DFT results

## C4 O3 Zr8 [C2/m], neutral H interstitial, 30 atoms per supercell, pure elements as reference
LDA results
remark: doubtful: it includes the strain energy of another functional's geometry
energy of formation: -0.89 eV

## Ca2Au3InAl4 [P-4m2], neutral In-on-Ca antisite, 30-atom cell, from the pure elements
r2SCAN+SOC results
remark: doubtful: it includes the strain energy of another functional's geometry
energy of formation: 2.64 eV